{"compound": "gaseous Ge(SiMe3)Cl3", "system": "name: trichloro(trimethylsilyl)germane", "method": "B2GP-PLYP-D3(BJ)//ωB97X-D3(BJ)", "remark": "not checked against measurements", "first adiabatic ionization energy [eV]": 9.11, "adiabatic electron affinity EA_ad [eV]": 1.13, "negative-ion vertical detachment energy [eV]": 2.99}
{"compound": "first transition state in the aqueous cleavage of the Zn-O bond of Zn(OH)(H2O)2-OZn(OH)(H2O)2 (a cluster model of an oxide of In, Ga, Zn or Sn, such as IGZO or ITO) by HF with H3O⁺", "system": "3 further explicit waters, etchant at 1 mol/L, its parts already together, a path on which the metal first binds the new group; at this point: Zn-F forms", "method": "B3LYP-D4/C-PCM", "length of the Zn–O bond to the leaving group [angstrom]": 1.950, "imaginary frequency (absolute value) [cm-1]": 116, "internuclear distance of the nascent Zn–F bond [angstrom]": 2.559, "angle θ between the incipient bond and the bond to the leaving group (LG) [deg]": 89}
{"compound": "polar orthorhombic (Pca21) Hf0.5Zr0.5O2 with La on 6.25% of the cation sites and compensating vacancies on 1.56% of the O sites", "system": "clamped to the polar phase's (111) plane at +1% biaxial strain, in its own lowest orientation, one quasi-random Hf15Zr15La2O63 cell", "method": "DFT (PBEsol)", "remark": "not checked against measurements", "shortest edge length of the pseudo-cubic unit cell [angstrom]": 5.082, "intermediate-length cell edge in the pseudocubic setting [angstrom]": 5.120, "largest pseudocubic lattice parameter [angstrom]": 5.289}
{"compound": "a-Al₂O₃ (7.2 OH/nm²)", "system": "reaction O-[C4H12NSi]* + MoO2Cl2 → O-MoOCl2(O[C4H12NSi])* at a full inhibitor layer of bis(dimethylamino)dimethylsilane (bound by SiMe2(NMe2)2 + H* → SiC4H12N* + C2H7N; 1.8 per nm²), less one molecule per cell,, 1.11 nm² cell, gas at 10 Pa", "method": "transition-state theory on r2SCAN+rVV10", "remark": "not checked against measurements; an unconfirmed saddle; one patch of a glass that a learned potential made; other bonds change too; the slab has a lower form; with estimated vibrations", "log10 A (s⁻¹), reaction from the adsorbed state, 400 °C": 13.2, "log k (base 10, k in s⁻¹) for the surface reaction from the adsorbed state at 400 °C": 4.1}
{"compound": "gaseous VF4⁻", "system": "anion of: vanadium tetrafluoride", "method": "ωB97M-V//ωB97X-D3(BJ)", "ground-state multiplicity": 3}
{"compound": "InGaZnO4", "space_group": "P2/m", "system": "Ga on Zn's site next to N on O's site, Ga and Zn ordered in rows, charge +1, spin 1/2, on the O site with 2 Ga and 2 Zn at a mean 2.03 Å, about Cs symmetry, nucleus: O with 2 Ga at 1.89 to 2.17 Å and 2 Zn at 1.96 to 1.99 Å, 2.79 Å from the atom with the most spin, mean of 2 alike", "method": "DD-PBE0 on HSE06 geometries", "isotropic hyperfine parameter a for ¹⁷O [MHz]": -11.3, "anisotropic ¹⁷O hyperfine coupling constant b (A∥ = a + 2b) [MHz]": -5.51, "spin density integrated over the atom's Voronoi cell [electrons]": 0.029}
{"compound": "Al2O3 on Ga-terminated GaAs(001)", "system": "Al atom (bonded to 5 O at 1.82 to 1.93 Å; 6.4 Å into the amorphous Al2O3 from the interface) in a stack", "method": "HSE06 hybrid DFT", "remark": "one small model of the interface", "IAO partial charge on Al in the ground state [e]": 1.33}
{"compound": "freestanding Hf₀.₅Zr₀.₅O₂ membrane with (001) faces and 6 cation layers, derived from the antipolar orthorhombic Pbca polymorph", "system": "indexed on a 10.0 × 5.2 × 5.1 Å cell, Hf and Zr in alternate planes, with 2 H2O taken up on each face per 53 Å² cell", "method": "r2SCAN on r2SCAN+rVV10 geometries", "remark": "the same calculation in r2SCAN+rVV10 missed its lab check", "E_surf (mean of both faces, relative to the crystal and free H2O at 0 K) [J/m²]": 0.47, "average adsorption energy E_ads per H₂O molecule, referenced to the clean slab (negative if favourable) [eV]": -2.304}
{"compound": "polycrystalline fluorite CoSi2 interconnect line with a 1 nm nonconducting liner", "system": "trench twice as deep as wide, 295 K, diffuse walls, grain length three times the conductor's width", "method": "r2SCAN + a Boltzmann-Landauer line model", "remark": "not checked against measurements; some of the line model's inputs missed their lab checks; the grain boundaries' resistance may not be converged; a grain boundary is taken without spin, though a magnetic state lies lower; the grain boundaries' resistance may depend on the cell", "resistance per unit length for a 12 nm wide trench [Ω/μm]": 997}
{"compound": "rocksalt magnesium monoxide", "system": "H-H pair (Hᵢ–Hᵢ), charge -1, spin 1/2, about D2h symmetry, nucleus: Mg with 1 H at 2.04 Å and 6 O at 2.04 to 2.19 Å, 2.04 Å from the atom with the most spin, mean of 4 alike", "method": "r2SCAN on HSE06 geometries", "remark": "this charge is never the stable one", "²⁵Mg nuclear quadrupole coupling constant [MHz]": -4.38, "spin density integrated over the atom's Voronoi cell [electrons]": 0.011}
{"compound": "HfAl", "space_group": "Cmcm", "system": "Al on Hf's site paired with one Hf vacancy", "method": "r2SCAN meta-GGA", "remark": "this method missed its lab check on diffusion in compounds; its lowest form is Al vacancy plus 2 × Al on Hf's site; a lower path may exist", "migration energy along the c axis [eV]": 1.84, "activation energy for diffusion along c (formation + migration), stoichiometric crystal at 300 °C [eV]": 5.93, "E_m (∥ c) from the lowest metastable minimum on the path [eV]": 1.79}
{"compound": "amorphous In-Zn oxide (In:Zn = 1:2)", "system": "Zn atom (bonded to 4 O; 3.96 Å from the defect) at an O vacancy holding two H (charge +2; as one H on metal and a hydroxyl; the missing O was bonded to 2 In and 2 Zn; nearest metals Zn at 2.0 Å, In at 2.1 Å, In at 2.6 Å, Zn at 3.0 Å and Zn at 3.0 Å)", "method": "r2SCAN meta-GGA", "remark": "not checked against measurements; a learned potential made the glass; without the cell's charged background, about 0.2 eV higher per unit of positive charge; with the core hole its sign may differ", "initial-state ΔBE(Zn 1s) vs. the Zn mean in the defect-free film [eV]": 0.35, "initial-state chemical shift of the Zn 1s XPS binding energy from the same atom's defect-free value [eV]": 0.08}